crystal; case; theory; remark; result
Ni; migration of the Mn_Ni–V_Ni pair, path: the lowest for long-range travel; RPBE; "a rival form or path lies close; this method missed its lab check"; "migration barrier at a hydrostatic volume change of -1.5% 1.074 eV; migration barrier at a hydrostatic volume change of +1.5% 1.012 eV; migration barrier at -2% biaxial strain in the (111) plane in the most favourable orientation 1.084 eV; migration barrier at +2% biaxial strain in the (111) plane in the most favourable orientation 0.985 eV; migration barrier at -1% strain under uniaxial stress along [100] in the most favourable orientation 1.008 eV; migration barrier at +1% strain under uniaxial stress along [100] in the most favourable orientation 0.977 eV"
hafnon (HfSiO4); interstitial Be diffusion, path: the lowest for long-range travel along one line, charge +2; DFT (r2SCAN); not checked against measurements; "migration barrier at a hydrostatic volume change of -1.5% 0.372 eV; migration barrier at a hydrostatic volume change of +1.5% 0.347 eV; migration barrier at -2% biaxial strain in the (001) plane 0.419 eV; migration barrier at +2% biaxial strain in the (001) plane 0.303 eV; migration barrier at -1% strain under uniaxial stress along [100] in the most favourable orientation 0.366 eV; migration barrier at +1% strain under uniaxial stress along [100] in the most favourable orientation 0.342 eV"
α-quartz GeO2; interstitial Pt diffusion, path: the lowest for long-range travel along one line, charge 0; DFT (r2SCAN); "a rival form or path lies close; not checked against measurements"; "migration barrier at a hydrostatic volume change of -1.5% 0.721 eV; migration barrier at a hydrostatic volume change of +1.5% 0.689 eV; migration barrier at -2% biaxial strain in the (001) plane 0.790 eV; migration barrier at +2% biaxial strain in the (001) plane 0.613 eV; migration barrier at -1% strain under uniaxial stress along [100] in the most favourable orientation 0.718 eV; migration barrier at +1% strain under uniaxial stress along [100] in the most favourable orientation 0.680 eV"
MgO; interstitial Sb diffusion, path: the lowest for long-range travel, charge -1; DFT (r2SCAN); not checked against measurements; "migration barrier at a hydrostatic volume change of -1.5% 0.883 eV; migration barrier at a hydrostatic volume change of +1.5% 0.747 eV; migration barrier at -2% biaxial strain in the (001) plane in the most favourable orientation 0.721 eV; migration barrier at -1% strain under uniaxial stress along [110] in the most favourable orientation 0.833 eV; migration barrier at +1% strain under uniaxial stress along [110] in the most favourable orientation 0.728 eV"
Pt; migration of the Al_Pt–V_Pt pair, path: the lowest for long-range travel; DFT (PBEsol); this method missed its lab check; "migration barrier at a hydrostatic volume change of -1.5% 1.322 eV; migration barrier at a hydrostatic volume change of +1.5% 1.206 eV; migration barrier at -2% biaxial strain in the (111) plane in the most favourable orientation 1.271 eV; migration barrier at +2% biaxial strain in the (111) plane in the most favourable orientation 1.144 eV; migration barrier at -1% strain under uniaxial stress along [100] in the most favourable orientation 1.234 eV; migration barrier at +1% strain under uniaxial stress along [100] in the most favourable orientation 1.181 eV"
B1 ZrN; migration of the In_Zr–V_Zr pair, path: the lowest for long-range travel; DFT (PBEsol); "a rival form or path lies close; not checked against measurements"; "migration barrier at a hydrostatic volume change of -1.5% 4.646 eV; migration barrier at a hydrostatic volume change of +1.5% 4.260 eV; migration barrier at -2% biaxial strain in the (001) plane in the most favourable orientation 4.674 eV; migration barrier at +2% biaxial strain in the (001) plane in the most favourable orientation 3.912 eV; migration barrier at -1% strain under uniaxial stress along [100] in the most favourable orientation 4.472 eV; migration barrier at +1% strain under uniaxial stress along [100] in the most favourable orientation 4.336 eV"
c-BN; interstitial S diffusion, path: the lowest for long-range travel, charge 0; DFT (r2SCAN); "a rival form or path lies close; not checked against measurements"; "migration barrier at a hydrostatic volume change of -1.5% 4.824 eV; migration barrier at a hydrostatic volume change of +1.5% 4.850 eV; migration barrier at -2% biaxial strain in the (001) plane in the most favourable orientation 5.143 eV; migration barrier at +2% biaxial strain in the (001) plane in the most favourable orientation 4.724 eV; migration barrier at -1% strain under uniaxial stress along [110] in the most favourable orientation 4.761 eV; migration barrier at +1% strain under uniaxial stress along [110] in the most favourable orientation 4.816 eV"
cubic BAs; interstitial Ca diffusion, path: the lowest for long-range travel, charge +2; DFT (r2SCAN); not checked against measurements; "migration barrier at a hydrostatic volume change of -1.5% 2.351 eV; migration barrier at a hydrostatic volume change of +1.5% 2.269 eV; migration barrier at -2% biaxial strain in the (001) plane in the most favourable orientation 2.376 eV; migration barrier at +2% biaxial strain in the (001) plane in the most favourable orientation 2.210 eV; migration barrier at -1% strain under uniaxial stress along [110] in the most favourable orientation 2.229 eV; migration barrier at +1% strain under uniaxial stress along [110] in the most favourable orientation 2.189 eV"
fluorite CaF2; interstitial Ge diffusion, path: the lowest for long-range travel, charge +2; DFT (r2SCAN); "depends on the cell's size; a rival form or path lies close; not checked against measurements"; "migration barrier at a hydrostatic volume change of -1.5% 2.265 eV; migration barrier at a hydrostatic volume change of +1.5% 1.981 eV; migration barrier at -2% biaxial strain in the (001) plane in the most favourable orientation 2.267 eV; migration barrier at +2% biaxial strain in the (001) plane in the most favourable orientation 1.752 eV; migration barrier at -1% strain under uniaxial stress along [110] in the most favourable orientation 2.066 eV; migration barrier at +1% strain under uniaxial stress along [110] in the most favourable orientation 2.009 eV"
zircon (ZrSiO4); interstitial Al diffusion, path: the lowest for long-range travel along one line, charge +3; DFT (r2SCAN); not checked against measurements; "migration barrier at a hydrostatic volume change of -1.5% 0.544 eV; migration barrier at a hydrostatic volume change of +1.5% 0.433 eV; migration barrier at -2% biaxial strain in the (001) plane 0.657 eV; migration barrier at +2% biaxial strain in the (001) plane 0.339 eV; migration barrier at -1% strain under uniaxial stress along [100] in the most favourable orientation 0.587 eV; migration barrier at +1% strain under uniaxial stress along [100] in the most favourable orientation 0.513 eV"